{"compound": "NiAs-type palladium antimonide", "method": "GGA-PBEsol", "cell length a [angstrom]": 4.088, "c lattice constant [angstrom]": 5.575, "experiment": "a = 4.078, c = 5.592 Å (B8_1 (NiAs type))"}
{"compound": "organosilicate glass (SiCOH) with CH3/Si = 1/3 (Si₃₀C₁₀O₅₅H₃₀ model)", "system": "reaction Si-O + HCl → Si-Cl + H-O of one molecule with one Si-O bond, for one representative 1.62 Å Si–O bond, attacked Si coordinated by 4 O, leaving O by 2 Si, Si–O–Si angle 132°", "method": "r2SCAN on r2SCAN+rVV10 geometries", "remark": "barely checked against measurements; the glass is a bond-switching model; probably about 0.2 eV too low, to judge by coupled cluster on molecules; the highest of 2 saddles", "TS energy (relative to the isolated molecule and bare glass) [eV]": 1.71, "activation energy E_a from the lowest-energy pre-reaction state at the bond [eV]": 1.85}
{"compound": "amorphous sp²-bonded BN", "system": "one NH3 molecule", "method": "r2SCAN+rVV10", "remark": "not checked against measurements; the glass is a bond-switching model; for the intact gas, which may also react with the glass; in some cells a lower path may be missing, or the barrier is only a lower bound for its path, or one of the path's saddles is unconfirmed, so the barrier may be too low", "energy barrier for permeation from the gas phase to the highest saddle point on the most favourable path through the glass, median across 5 simulation cells [eV]": 2.38, "ZPE-corrected permeation barrier (highest point on the lowest-barrier path through the glass, relative to the free gas, median of 5 cells) [eV]": 2.53}
{"compound": "non-crystalline In–Ga–Zn oxide with [In]:[Ga]:[Zn] = 4:1:1", "system": "In atom (bonded to 5 O; 2.87 Å from the defect) at an O vacancy (charge 0; the missing O was bonded to 3 In; nearest metals In at 1.5 Å, In at 1.9 Å, In at 2.9 Å, In at 3.5 Å and In at 3.7 Å)", "method": "LAK on r2SCAN geometries", "remark": "such values missed their lab check, which had only other elements; a learned potential made the glass; the structure isn't a minimum in HSE06", "C_Q(¹¹⁵In) [MHz]": 251}
{"compound": "the gas-phase ion-pair formation e⁻ + Ni(allyl) → Ni⁻ + allyl⁺ + e⁻", "method": "r2SCAN-D4//ωB97X-D3(BJ)", "remark": "not checked against measurements", "E_th (thermochemical, 0 K) [eV]": 9.38}
{"compound": "ε-SnCu₃", "space_group": "Pmmn", "system": "upper face (111), I along [10-1], single grain, diffuse surfaces (p = 0), lattice parameters with a less than b", "method": "r2SCAN + a Boltzmann size-effect model", "remark": "not checked against measurements; its bulk resistivity comes from a calculation that missed its lab check", "thin-film resistivity at 295 K and 5 nm thickness [μΩ cm]": 15.8, "thin-film resistivity at 295 K and 10 nm thickness [μΩ cm]": 11.3, "thin-film resistivity at 295 K and 20 nm thickness [μΩ cm]": 8.75}
{"compound": "Au (gold)", "space_group": "Fm-3m", "system": "Mo substitutional", "method": "GGA-PBEsol", "μ_Mo of the defect atom (local, > 0 if aligned with the cell moment) [μ_B]": 1.27}
{"compound": "CH₃CNHC on the (111) surface of rhodium", "method": "optB88-vdW//rev-vdW-DF2", "remark": "the same calculation in rev-vdW-DF2 missed its lab check", "formation energy referenced to gas-phase CH₄, NH₃ and H₂ [eV]": 3.18}
{"compound": "Ca/O co-doped Al₀.₆₇Sc₀.₃₃N (4.17% Ca on metal sites, 4.17% O on anion sites) constrained to the flat-layered hexagonal geometry", "system": "0 GPa, Al₃₀Sc₁₆Ca₂N₄₆O₂ quasirandom supercell, single configuration", "method": "HSE06 on r2SCAN+rVV10 geometries", "remark": "not checked against measurements", "energy relative to the wurtzite phase [meV per formula unit]": 87.1}
{"compound": "gas-phase abstraction Ir(acac)(CO)2 + NH2 → Ir(CH3C(O)CHC(CH2)O)(CO)2 + NH3", "system": "acac: acetylacetonate", "method": "transition-state theory with Eckart tunneling on ωB97M-V//ωB97X-D3(BJ)", "remark": "not checked against measurements", "common logarithm of the limiting high-pressure reaction probability per collision at 100 °C": -7.2, "common logarithm of the limiting high-pressure reaction probability per collision at 200 °C": -6.7, "common logarithm of the limiting high-pressure reaction probability per collision at 300 °C": -6.3, "common logarithm of the limiting high-pressure reaction probability per collision at 400 °C": -5.9}
{"compound": "low-cristobalite SiO₂(101) with 4.9 single silanol groups per square nanometre", "system": "reaction O-AlMe(OiPr)* + NH3 → O-Al(NH2)(OiPr)* + CH4 (co-reactant's ligand exchange; following O-H* + AlMe2(OiPr) → O-AlMe(OiPr)* + CH4; the grafted Al is bonded to one O and one OH of the surface), 1.63 nm² simulation cell", "method": "transition-state theory on r2SCAN+rVV10", "remark": "this method missed its lab check on barriers", "log10(k/s⁻¹) from the adsorbed state at 300 °C": 0.2, "log10(k/s⁻¹) from the adsorbed state at 400 °C": 2.1}
{"compound": "V_O + N near the interface of a-Al₂O₃ on a-InGa₃Zn₂O₈", "system": "2.6 angstroms inside the InGa₃Zn₂O₈ (amorphous) from interface 1", "method": "HSE", "remark": "one site in one model", "total spin magnetisation in charge state +2 [μ_B]": 1, "shortest interatomic distance from the N atom to a bonded neighbour, O, charge state +2 [angstrom]": 1.337, "IAO charge of the N atom, charge state +2 [e]": -0.41, "highest Hirshfeld atomic spin density, on N, q = +2 [μ_B]": 0.61}
{"compound": "two-atom system of uncharged Fe and La in free space", "system": "lowest-energy electronic solution found, head-on encounter, energy as E_CM", "method": "scalar-relativistic r2SCAN", "remark": "not checked against measurements; r2SCAN's free La atom has a configuration that isn't the lowest in CCSD(T)", "minimum internuclear distance at a collision energy of 1 eV [angstrom]": 1.608, "minimum internuclear distance at a collision energy of 3 eV [angstrom]": 1.551, "minimum internuclear distance at a collision energy of 10 eV [angstrom]": 1.433, "minimum internuclear distance at a collision energy of 30 eV [angstrom]": 1.269, "minimum internuclear distance at a collision energy of 100 eV [angstrom]": 1.051}
{"compound": "baddeleyite-type hafnium oxide", "system": "N–Sn defect pair (Nᵢ–Sn_Hf), charge state 0, 3-fold coordinated O site, C1 symmetry", "method": "HSE06 at r2SCAN's lattice", "N-O bond distance at the defect site [angstrom]": 1.314}
{"compound": "SiC (polytype 4H, P63mc) with 7.6×10²⁰ cm⁻³ of As impurities at 1.56% occupancy of the Si sublattice", "system": "periodic array of neutral dopants, site beside 4 C (quasi-cubic), at the undoped r2SCAN lattice, a competing form, moved to the site beside 4 C (hexagonal), site symmetry 3m", "method": "r²SCAN", "remark": "not checked against measurements", "E − E(preferred form, site symmetry 3m) [eV]": 0.03, "average As nearest-neighbor distance [angstrom]": 1.932, "shortest As nearest-neighbor distance [angstrom]": 1.930, "longest bond length around As [angstrom]": 1.940, "As off-centering distance [angstrom]": 0.01}
{"compound": "reaction 7 AlH3(N(CH3)3)(g) + Ta(CH3)3Cl2(g) → Al3Ta(s) + 3 AlH2(CH3)(g) + AlHCl2(g) + 7 N(CH3)3(g) + 7 H2(g)", "method": "CCSD(T) with measured sublimation enthalpies and rev-vdW-DF2's formation energy of the solid", "ΔH(298 K) of reaction [eV]": 1.21}
{"compound": "Sn replacing one Ge atom in isolated 1L puckered GeS", "method": "rev-vdW-DF2", "ground-state charge for electron chemical potential at midgap [e]": 0.00}
{"compound": "ordered Hf₀.₅Zr₀.₅O₂", "space_group": "Pc", "system": "Ga-on-Hf substitution, polar orthorhombic phase, Hf and Zr in alternate (001) planes, charge 0, spin 1/2, about C1 symmetry, nucleus: Hf with 7 O at 2.03 to 2.28 Å, 3.77 Å from the atom with the most spin", "method": "r2SCAN on HSE06 geometries", "remark": "a lower, rearranged state exists", "∫(ρ↑ − ρ↓) dV over the atom's Voronoi cell [electrons]": -0.001}
{"compound": "dissociation of gas-phase AlCl₃(NH₃) on electron capture into neutral Cl and a loose fragment complex of overall formula AlCl₂(NH₃)⁻", "method": "r2SCAN-D4//ωB97X-D3(BJ)", "remark": "not checked against measurements", "E_th (thermochemical, 0 K) [eV]": 4.12}
{"compound": "the reaction N2* → 2 N* on Al-terminated Al3Ti(110)", "method": "optB88-vdW//rev-vdW-DF2", "remark": "not checked against measurements", "ΔE of reaction with adsorbates at infinite separation [eV]": -2.14}
{"compound": "clean (100) surface of TiN", "system": "Cl atom (bonded to Ti of the surface) of reacted HCl (split into Cl (on Ti) and H (on Ti)), coverage = 0.86/nm2", "method": "r2SCAN on r2SCAN+rVV10 geometries", "remark": "other products may be lower", "initial-state Bader charge of Cl (no core hole) [e]": -0.68, "Bader charge on core-ionised Cl, counting the hole's positive charge [e]": -0.01, "change in adsorbate Bader electron population from the ground state to the core-hole state (overestimates electron transfer)": 0.33}
{"compound": "interstitial Mo in amorphous AlN", "system": "charge state +3, E_F at midgap, averaged over the lowest-energy site of each cell", "method": "r²SCAN", "remark": "not checked against measurements; a learned potential made the glass", "E_sol (ref. bulk Mo) [eV]": 4.43, "solution energy relative to an isolated Mo atom [eV]": -1.18}
{"compound": "exchange reaction Si(OCH₃)₄(g) + AlH₃(g) → SiH(OCH₃)₃(g) + AlH₂(CH₃O)(g)", "method": "transition-state theory with Eckart tunneling on r2SCAN-D4//ωB97X-D3(BJ)", "remark": "not checked against measurements; overstated, as the saddle lies below the reactants", "log10 k_HPL at 100 °C (k in cm³/molecule/s)": -9.6, "log10 k_HPL at 200 °C (k in cm³/molecule/s)": -10.2, "log10 k_HPL at 300 °C (k in cm³/molecule/s)": -10.7, "log10 k_HPL at 400 °C (k in cm³/molecule/s)": -11.0}
{"compound": "gas-phase reaction HfCp(NMe2)3 + NH3 → Hf(NH2)(NMe2)3 + CpH", "method": "transition-state theory on r2SCAN-D4//PBE0-D3(BJ)", "remark": "not checked against measurements; the barrier from the reactants' complex may be much higher", "log10 of the pseudo-first-order rate constant in s⁻¹ at 100 Pa of co-reactant and 200 °C": -9.1, "log10 of the pseudo-first-order rate constant in s⁻¹ at 100 Pa of co-reactant and 300 °C": -7.1, "log10 of the pseudo-first-order rate constant in s⁻¹ at 100 Pa of co-reactant and 400 °C": -5.7}